Computed values

| crystal | symmetry | system | functional | lowest optical-branch frequency at the BZ center (negative for an imaginary mode) [cm-1] |
|---|---|---|---|---|
| perovskite caesium calcium chloride | - | - | GGA-PBEsol | 43.91 |
| cadmium(II) selenide (CdSe) | - | sheet | PW91 | 54.37 |
| fluorite-type nickel disilicide | - | uniaxially strained by -4.5% along [001] | PET-OMAD-S (machine-learned potential) | 299.4 |
| HfTi2CN2 | P3m1 | - | PET-OMat-S (machine-learned potential) | 132.1 |
| ordered Si0.375Ge0.625 | P-43m | +0.5% (001) biaxial strain | Tersoff (force field) | 168.4 |
| BiSeS | C2/m | - | PET-OMat-S+D3(BJ) (machine-learned potential) | 12.12 |
| Ba2ZrPbO6 | P4/mmm | - | MACE-MPA-0+D3(BJ) (machine-learned potential) | -64.56 |
| ordered KBr0.5I0.5 | P4/mmm | - | BLYP | 34.72 |
| RhNiAl2 | P4/mmm | uniaxially strained by +2.4% along [001] | MACE-MPA-0 (machine-learned potential) | 123.9 |
| α-cadmium(II) sulfate | - | +3% (001) biaxial strain | GGA-PBE | 61.30 |
| silicon dicarbide (SiC2) | P-3m1 | -0.5% (0001) biaxial strain | GGA-PBEsol | 197.9 |
| Sn2CSi5 | Pm | - | PET-OMat-S (machine-learned potential) | 68.42 |
| CrTaSe4 | Cmmm | - | SevenNet-l3i5 (machine-learned potential) | -45.05 |
| B20 cobalt monosilicide | P213 | -4.5% (001) biaxial strain | LDA | 201.2 |
| MgCdGe2O6 | R3 | - | PET-MAD-S 1.6 (machine-learned potential) | 137.4 |
| wurtzite indium(III) nitride | P63mc | ε = -1.5% along [0001], all other strain components zero | GFN1-xTB (tight binding) | 66.59 |